DFT results

Task: estimate the transition-state theory with Eckart tunneling on CCSD(T)//ωB97X-D3(BJ) result for the gas-phase oxidative addition Ir(MeCp) + CH3OH → IrH(CH3O)(MeCp) (remark: the same calculation in ωB97M-V missed its lab check on rates; needs a change of spin, so may be far slower; overstated, as the saddle lies below the reactants; may be far slower at low pressure; strong spin-orbit coupling is left out; its basis overbinds saddles with such heavy atoms, so the barrier is probably too low).
Answer: log10 k (k in cm³ molecule⁻¹ s⁻¹, 100 °C, singlet path, high-pressure limit) -9.4, log10 k (k in cm³ molecule⁻¹ s⁻¹, 200 °C, singlet path, high-pressure limit) -9.3, log10 k (k in cm³ molecule⁻¹ s⁻¹, 300 °C, singlet path, high-pressure limit) -9.3 and log10 k (k in cm³ molecule⁻¹ s⁻¹, 400 °C, singlet path, high-pressure limit) -9.4

Q: What does transition-state theory with Eckart tunneling on PBE0-D3(BJ)//ωB97X-D3(BJ) give for the gas-phase ligand exchange CrO2Cl2 + BH3 → CrH(O)2Cl + BH2Cl (remark: not checked against measurements; overstated, as the saddle lies below the reactants)?
A: The log10 k_HPL at 100 °C (k in cm³/molecule/s) is -10.7, the log10 k_HPL at 200 °C (k in cm³/molecule/s) is -11.2, the log10 k_HPL at 300 °C (k in cm³/molecule/s) is -11.5 and the log10 k_HPL at 400 °C (k in cm³/molecule/s) is -11.6.